Computed values

Task: estimate the r2SCAN result for a-B30Co22Fe48 (remark: a learned potential made the glass).
Answer: harmonic specific heat at 500 K 0.537 J/g·K and harmonic specific heat at 600 K 0.549 J/g·K

Q: What does r2SCAN+rVV10 give for glassy Ta0.54Ti0.36Hf0.1O2.27 (remark: a learned potential made the glass)?
A: The harmonic specific heat at 100 K is 0.145 J/g·K, the harmonic specific heat at 150 K is 0.219 J/g·K, the harmonic specific heat at 200 K is 0.277 J/g·K, the harmonic specific heat at 250 K is 0.321 J/g·K, the harmonic specific heat at 300 K is 0.354 J/g·K and the harmonic specific heat at 400 K is 0.398 J/g·K.

Q: What does r2SCAN+rVV10 give for glassy Se0.7As0.3 (remark: a learned potential made the glass)?
A: The harmonic specific heat at 500 K is 0.315 J/g·K and the harmonic specific heat at 600 K is 0.317 J/g·K.

Q: What does r2SCAN+rVV10 give for amorphous In80W20 oxide (remark: a learned potential made the glass)?
A: The harmonic specific heat at 100 K is 0.161 J/g·K, the harmonic specific heat at 150 K is 0.228 J/g·K, the harmonic specific heat at 200 K is 0.279 J/g·K, the harmonic specific heat at 250 K is 0.316 J/g·K, the harmonic specific heat at 300 K is 0.343 J/g·K and the harmonic specific heat at 400 K is 0.378 J/g·K.

Task: estimate the r2SCAN result for amorphous Fe68Co19Y13 (remark: a learned potential made the glass).
Answer: harmonic specific heat at 100 K 0.242 J/g·K, harmonic specific heat at 150 K 0.316 J/g·K, harmonic specific heat at 200 K 0.352 J/g·K, harmonic specific heat at 250 K 0.371 J/g·K, harmonic specific heat at 300 K 0.383 J/g·K and harmonic specific heat at 400 K 0.394 J/g·K

Task: estimate the r2SCAN+rVV10 result for amorphous Si61Mg39 oxide (remark: a learned potential made the glass).
Answer: harmonic specific heat at 500 K 1.01 J/g·K and harmonic specific heat at 600 K 1.07 J/g·K

Q: What does r2SCAN+rVV10 give for glassy Ge36Sb26Se38 (remark: a learned potential made the glass)?
A: The harmonic specific heat at 500 K is 0.279 J/g·K and the harmonic specific heat at 600 K is 0.281 J/g·K.

Q: What does r2SCAN+rVV10 give for glassy Ta0.53La0.21Si0.18Ti0.08O2.16 (remark: a learned potential made the glass)?
A: The harmonic specific heat at 500 K is 0.404 J/g·K and the harmonic specific heat at 600 K is 0.420 J/g·K.